DFT results

alpha-cristobalite SiO2(101) with 4.9 surface hydroxyls per nm² present as single silanols, reaction O-H* + RuO4 → O-RuO3(OH)*, 1.63 nm² cell, gas at 10 Pa by transition-state theory on HSE06-D3(BJ)//r2SCAN+rVV10 (remark: r2SCAN+rVV10 missed its lab check on sticking probabilities; its electronic state is in doubt) => log10 of the rate constant of the reverse reaction in s⁻¹ at 250 °C 10.7